First-principles data

We ran HISS on an As vacancy–O complex in the interface region of Al$_{2}$O$_{3}$ on the Ga-terminated (001) surface of GaAs (1.7 Å from interface 1 into the GaAs, whose upper (001) face is cation-terminated and abuts Al$_{2}$O$_{3}$) (remark: one site in one model; a metastable level in HSE06; the same calculation in HSE06 missed its lab check) and found that its energy of the +1/0 transition level relative to the valence-band edge of GaAs is 1.33 eV and its energy of the 0/-1 transition level relative to the valence-band edge of GaAs is 1.28 eV. When a Ga vacancy near the interface of HfO2 on GaAs(110) (5.0 Å into the GaAs from interface 2, the lower (110) face of GaAs against HfO2, at a site bonded to 4 As) is calculated with HSE06 (remark: one site in one model; the defect moves or rebonds away from this site; this method missed its lab check), the energy of the +1/-2 transition level relative to the valence-band edge of GaAs is 0.48 eV, the thermodynamic transition level (+1/-2), energy below the conduction band edge of GaAs is 0.77 eV, the (+1/-2) charge transition level above the a-HfO$_{2}$ VBM is 3.65 eV and the E$_{C}$ − E$_{t}$ (+1/-2, a-HfO$_{2}$) is 1.91 eV. We ran HISS on an As-vacancy defect near the interface of pseudomorphically strained Al$_{0.25}$Ga$_{0.75}$As on GaAs(001) (at a depth of 5.0 Å in the Al$_{0.25}$Ga$_{0.75}$As from interface 1, with 1 Al + 3 Ga as nearest neighbors) (remark: one site in one model; the defect moves or rebonds away from this site; includes a wider rearrangement of the stack; not converged with the cell's size; the same calculation in HSE06 missed its lab check) and found that its energy of the -1/-3 transition level relative to the valence-band edge of GaAs is 1.17 eV.